Simulation summary

formula & method & remark & electron barrier [eV] & hole barrier [eV] \\
\hline
Be in contact with AlGaSb$_{2}$(001) & r²SCAN with HSE06 band edges & this method failed a lab check: a barrier's change between two contacts on one III–V crystal; this method failed a lab check: a barrier's change between two nitrides or other such compounds on Si or Ge & 0.416 & 0.432 \\